## ordered Hf0.5Zr0.25Ti0.25O2 (#21), biaxial ε∥ = +3.6%, (001) plane
PBE results
volume per atom: 14.0 Å^3/atom

## Pt2Pd3Ge2Sn3 (P3m1), at 4 GPa
MACE-MPA-0 (machine-learned potential) results
volume per atom: 19.8 Å^3/atom

## CdZnSe2 (Pmc21), on the lattice of CdZnS2
Stillinger-Weber (force field) results
lowest q = 0 optical phonon frequency ν_opt (minus sign if imaginary): 83.12 cm^-1

## Hf1 Se6 Zr2 (#164)
PBE results
ρ: 6.476 g/cm³
average nearest-neighbor distance: 2.840 Å
lattice constant a: 4.654 Å
c lattice constant: 11.41 Å
mean Se-site bond distance (CN = 4): 2.851 Å

## HfZrTiTe6 (R3)
rSCAN results
remark: doubtful: it includes the strain energy of another functional's geometry
E_form: -0.91 eV atom⁻¹

## Ag1 Al2 Co2 Ni1 (#115)
LDA results
remark: doubtful: it includes the strain energy of another functional's geometry
E_form: 0.39 eV atom⁻¹

## Co1 Cu1 (#187)
PBEsol results
magnetization M: 0.77 μB per atom

## indium monosulfide, 2D sheet
r2SCAN+D3(BJ) results
calculated band gap Eg: 2.40 eV